Calculated properties

compound & symmetry & case & method & remark & surface energy per unit area [J/m^2] \\
\hline
RhIrP & P4/nmm & (201) surface & r2SCAN meta-GGA & - & 2.0 \\
PbNb2O6 & R3m & (01-12) surface & DFT (PBEsol) & - & 0.7 \\
La3Th2Si3C & P63/mcm, no. 193 & (11-20)-oriented surface & r2SCAN meta-GGA & - & 1.0 \\
Rb2PtH4 & P42/mnm & (100) surface & r2SCAN meta-GGA & - & 0.2 \\
Ba5Hf2S11 & P1, no. 1 & (001)-oriented surface & r2SCAN+rVV10 & - & 0.3 \\
Li8Th3HfTe12 & C2, no. 5 & (100)-oriented surface & r2SCAN meta-GGA & - & 0.6 \\
SmNi2As2 & I4/mmm & (103) surface, no spin & r2SCAN meta-GGA & - & 0.7 \\
K2Ag & P63/mmc & (11-28) surface & r2SCAN+rVV10 & - & 0.1 \\
CuAu2Hg2 & Cmmm, no. 65 & (061)-oriented surface & r2SCAN meta-GGA & perhaps lowered by a distortion & 0.7 \\
CaPd6Ag & P4/mmm, no. 123 & (201)-oriented surface & r2SCAN+rVV10 & - & 1.4 \\
Rh3In5GaTe & Fmm2, no. 42 & (131)-oriented surface & r2SCAN meta-GGA & - & 1.0 \\
ZnGaIr4Te4 & P-3m1 & (0001) surface & r2SCAN meta-GGA & - & 0.1 \\
Cu5InSi2Se8 & P1, no. 1 & (001)-oriented surface & r2SCAN meta-GGA & - & 0.4 \\
RbV4O10 & Immm, no. 71 & (001)-oriented surface & r2SCAN meta-GGA & - & 0.1 \\
Ca3Al2Hf2SiO12 & I41/acd, no. 142 & (110)-oriented surface & r2SCAN meta-GGA & may be polar & 2.0 \\
La4CrHfRu2O12 & P21/c & (101) surface & r2SCAN meta-GGA & may be polar & 1.4 \\